Ta2SiC3 (space group R3m) was studied in r2SCAN, where its density equals 10.60 g/cm³, its energy above competing phases equals 326 meV/atom, its cohesive energy equals 7.47 eV/atom and its states at Fermi level equals 0.30 per eV per atom.

Within r2SCAN, HfScN (space group R3m) (remark: the magnetic order is undecided) is found to have a magnetic moment of 0.04 μB per atom.

Within r²SCAN+rVV10, the (0001) WO2 surface (space group P6_3/mmc) is found to have an ionization energy of 6.29 eV.

Within r2SCAN, the (10-10) CaB2O4 surface (space group P6_3) is found to have a surface energy of 1.32 J/m².

TaHf2ScC4 (space group P4/mmm) was studied in r2SCAN, where its bulk modulus equals 243 GPa.

AlZnSbTe (space group Pmn2_1) was studied in DD-r²SCANH with spin-orbit coupling, where its excess of the least direct gap over the band gap by DD-r2SCANH equals 0.04 eV.

Within r2SCAN, V8Ta6Ge3C10As3 (space group Pm) is found to have a bulk modulus of 222 GPa.

Ga2SiO5 (space group Pnnm) was studied in r2SCAN, where its calculated band gap equals 4.20 eV.